compound  theory  remark  minimum adsorbate–surface I–Cu distance [Å]  internal I-B bond length of the adsorbate [Å]  internal B-H bond length of the adsorbate [Å]
BHI2(ads) on Cu(111)  rev-vdW-DF2  some starts fell apart, so it may be short-lived  2.80  2.12  1.19